At the r2SCAN+U level, chromic arsenate (CrAsO4) in I41md shows an energy above the convex hull of competing phases of 9 meV atom⁻¹.

At the r2SCAN level, Na2MnH2O in Cc shows an energy above the convex hull of competing phases of 22 meV atom⁻¹.

At the r2SCAN+rVV10 level, Zr4Mg6As5Se5 in P-3m1 shows an energy above the convex hull of competing phases of 21 meV atom⁻¹ and a density of states at the Fermi level of 0.29 per eV per atom.

At the r2SCAN+U level, cobaltic fluoride (CoF3) in I4/mcm shows an energy above the convex hull of competing phases of 18 meV atom⁻¹.

At the r2SCAN level, sodium silver sulfide (NaAgS) in C2/m shows an energy above the convex hull of competing phases of 9 meV atom⁻¹.

At the r2SCAN level, thallium tetrathiophosphate (Tl3PS4) in R3m shows an energy above the convex hull of competing phases of 25 meV atom⁻¹.

According to r2SCAN+rVV10, Ge3O4F4 in Pm has an energy above the convex hull of competing phases of 39 meV atom⁻¹.

At the r2SCAN level, protactinium osmium boride (PaOs4B4) in P42/n shows an energy above the convex hull of competing phases of 12 meV atom⁻¹.